DFT results

| formula | theory | remark | result |
|---|---|---|---|
| monoclinic Ga2O3 (100) covered by tetragonal InGaP2 (100) [zincblende (110)] | r2SCAN+rVV10 | - | work of separation 0.57 J/m²; shortest distance across 2.29 Å; interface dipole -0.10 eV |
| polar orthorhombic ZrO2 (100) covered by tetragonal K2PdCl4 (001) | r2SCAN+rVV10 | - | work of separation 0.21 J/m²; shortest distance across 2.70 Å; interface dipole -0.76 eV |
| W (110) on a MoN (10−10) substrate | r2SCAN+rVV10 | - | work of separation 4.14 J/m²; work of adhesion (at most twice the metal's surface energy) 4.14 J/m²; contact angle 87 degrees; spacing 1.58 Å |
| cubic Mo3Si (110) covered by rhombohedral LiPb (01-12) | r2SCAN+rVV10 | - | work of separation 2.41 J/m²; shortest distance across 2.78 Å; contact potential -0.10 eV |
| tetragonal InGaAs2 (112) [zincblende (110)] covered by tetragonal CuGaTe2 (110), fit 2 | r2SCAN+rVV10 | - | work of separation 1.20 J/m²; shortest distance across 2.34 Å; interface dipole 0.02 eV |
| F-43m TaRuSb(110) on Fm-3m CaF2(110) | r2SCAN+rVV10 | - | work of separation 0.94 J/m²; shortest distance across 1.98 Å; interface dipole 2.45 eV |
| tetragonal InGaAs2 (112) [zincblende (110)] covered by tetragonal AlInP2 (100) [zincblende (110)], fit 3 | r2SCAN+rVV10 | - | work of separation 1.82 J/m²; shortest distance across 2.39 Å; interface dipole 0.18 eV |
| cubic Rb2Se (111) covered by orthorhombic AuSn4 (001) | r2SCAN+rVV10 | this method failed a lab check: work of separation | work of separation 0.37 J/m² |